First-principles data

When a v_Sr⁰ center in Sn4Mg2Sr (No. 2) (28 atoms/cell) is calculated with r2SCAN+SOC, the density of states within about 0.4 eV of the Fermi level is 0.337 states/eV per atom. We ran LDA on a Cu_i⁰ center in WOI3 (No. 136) (40 atoms/cell) and found that its density of states within about 0.4 eV of the Fermi level is 0.707 states/eV per atom. We ran GW (G₀W₀@r2SCAN) on S substituting for O in Cs3TeO4F (P-43m) (1 in 16) and found that its computed widest gap near the Fermi level is 6.175 eV and its computed gap between filled and empty levels is 6.175 eV. When HoNiBi (F-43m) is calculated with HSE06, the net moment is 1.2 μB/atom.